DFT results

Compound & Space group & Case & Theory & Result \\
\hline
Ta2NbP3 & P-6 & - & PBEsol & density 8.638 g/cm³; mean distance to the nearest neighbour 2.420 Å; lattice constant a 6.151 Å; lattice constant c 3.213 Å; mean distance from the P site to its 5 nearest neighbours 2.471 Å \\
SrFe2SnO6 & P4/mmm & - & MACE-MPA-0 (machine-learned potential) & shear modulus (Hill average) 67.46 GPa; Young's modulus (Hill average) 178.0 GPa; elastic constant C11 230.4 GPa; elastic constant C12 137.9 GPa; elastic constant C13 123.0 GPa; elastic constant C33 245.0 GPa \\
Mo4Se4TeS3 & Cm & +3% uniaxial strain along [100] & GFN1-xTB (tight binding) & mean electron mass 0.94 m_e \\
NbZrS2Te2 & - & sheet, -1.2% biaxial strain in its plane & PBEsol & density of states within about 0.2 eV of the Fermi level 0.520 states/eV per atom; energy relative to the unstrained cell 2.817 meV/atom; mean in-plane stress, positive in tension -1.022 N/m \\
ordered InP0.5As0.5 & R3m & - & GFN1-xTB (tight binding) & elastic constant C44 16.79 GPa; Poisson's ratio (Hill average) 0.356; Vickers hardness (empirical estimate) 2.900 GPa; longitudinal speed of sound in a polycrystal 4.095 km/s; transverse speed of sound in a polycrystal 1.938 km/s; elastic Debye temperature 215.8 K \\
Pb2NiMoO6 & Fm-3m & - & LDA+U & largest spin moment on one atom 1.760 μB \\
zirconia & Pca2_1 & -1% biaxial strain in the (001) plane & PBEsol & longest distance from Zr to its first shell of neighbours 2.236 Å; strain normal to the (001) plane 0.694 % \\
CrZrN2Cl & F222 & - & vdW-DF-C09 & density of states within about 0.4 eV of the Fermi level 0.503 states/eV per atom; largest spin moment on one atom 2.696 μB \\
Zn2SSe & P-4m2 & +1.2% uniaxial strain along [001] & PET-OMat-S (machine-learned potential) & volume 22 Å³/atom \\
K2Ag2SeTe & P4mm & - & PBEsol & volume 27 Å³/atom \\
TaCuAl & Cmmm & - & PBEsol & volume 15 Å³/atom \\
InAlSe3 & P63/mmc & - & PET-OMat-S (machine-learned potential) & lowest optical phonon at the zone centre (negative if imaginary) -91.79 cm⁻¹ \\
MoSeTe & P6_3mc & at 8 GPa & LDA & volume 20 Å³/atom \\
ordered In0.5Ga0.5P0.5Sb0.5 & Pmm2 & on the lattice of InGaAsSb & MACE-MPA-0 (machine-learned potential) & shear modulus (Hill average) 23.70 GPa; Young's modulus (Hill average) 59.38 GPa; Poisson's ratio (Hill average) 0.253; longitudinal speed of sound in a polycrystal 3.904 km/s; transverse speed of sound in a polycrystal 2.246 km/s; elastic Debye temperature 239.5 K \\
ordered Mg0.5Zn0.5O & R-3m & - & rigid-ion Morse (force field) & energy relative to the Cm structure -94.97 meV/atom \\
Ag2AlGaSe4 & I-4 & - & r2SCAN & bulk modulus 58 GPa \\